DFT results

At the BEEF-vdW level, Sc₅CoAg₄ (space group No. 123) shows a calculated band-gap energy of 0.00 eV.

According to HSEsol+SOC, the (100) surface plane of CaPd₂GeSi (space group No. 107) (4.2 Å film) has a calculated band-gap energy of 0.00 eV.

According to rVV10, Te₂As₂S (space group No. 2) has a calculated band-gap energy of 0.18 eV.

At the TASK level, the (101̄0) surface plane of CaSn₂Te₃ (space group No. 164) (3.9 Å film) shows a calculated band-gap energy of 1.13 eV.

At the DFT-PBEsol level, ordered CaMg₅Al₀.₅Ga₁.₅ (space group No. 5) shows a calculated band-gap energy of 0.00 eV.

At the rVV10 level, a two-dimensional (2D) nanosheet of niobium disulphide (NbS₂) (space group No. 187) (1 layer) shows a calculated band-gap energy of 0.00 eV. When bulk NbS2 (phase not stated) is measured, the band gap is 0 eV (a metal, no gap).

According to HSE06@PBE, cubic ruthenium diselenide has a calculated band-gap energy of 1.17 eV. Experiment gives RuSe2 (Pa-3) an optical gap of 1.0 eV (300 K, direct).

At the r2SCAN+SOC level, Mo2CSi (space group P-6m2) shows a calculated band-gap energy of 0.00 eV.

According to DFT (LDA), the (110) surface of Si2C (space group I41/amd) (6.9 Å film) has a calculated band-gap energy of 0.00 eV.

At the DFT-HSE06 level, Zn₃Se₂S (space group No. 119) shows a calculated band-gap energy of 2.71 eV.

According to DFT-HSE06, the (010) surface plane of Y₄RhNi (space group No. 15) (13.1 Å film) has a calculated band-gap energy of 0.00 eV.

According to HSE03, the (010) surface plane of PtNi₂Cu₃ (space group No. 8) (6.5 Å film) has a calculated band-gap energy of 0.00 eV.

At the HSE03 level, the (110) surface plane of Ta₂WCu (space group No. 123) (4.6 Å film) shows a calculated band-gap energy of 0.00 eV.

According to r2SCAN+rVV10+SOC, TeAsI (space group No. 11) has a calculated band-gap energy of 0.95 eV.

According to DFT-HSE06, the (101) surface of NbAu4 (space group I4/mmm) (11.4 Å film) has a calculated band-gap energy of 0.00 eV.

At the TPSSh level, cubic K₂LiAlH₆ shows a calculated band-gap energy of 3.67 eV.

According to DFT-HSE06, HfIrCuAl (space group No. 216) has a calculated band-gap energy of 0.00 eV.

At the r2SCAN+D3(BJ)-ATM level, the (112̄0) surface plane of ordered In₀.₅Ga₀.₅P₀.₂₅Sb₀.₇₅ (space group No. 156) (10.8 Å film) shows a calculated band-gap energy of 1.12 eV.

At the HISS level, the (112̄0) surface plane of KCuTe (space group No. 187) (11.0 Å film) shows a calculated band-gap energy of 2.45 eV.

According to MVS, the (110) surface plane of Sc₅CN₄ (space group No. 87) (10.1 Å film) has a calculated band-gap energy of 0.00 eV.

According to DFT-HSE06, the (10-10) surface of Mn2Fe3Al4 (space group P-3m1) (3.5 Å film) has a calculated band-gap energy of 0.00 eV.

According to DFT-HSE06, the (11-20) surface of Hf3C2 (space group R-3m) (6.5 Å film) has a calculated band-gap energy of 0.00 eV.

According to HSE12s, the (001) surface plane of Ge₂Si (space group No. 10) (9.7 Å film, hydrogen-capped) has a calculated band-gap energy of 1.55 eV.

At the DFT (LDA) level, CaGa₂AsPO₇ (space group No. 146) shows a calculated band-gap energy of 3.37 eV.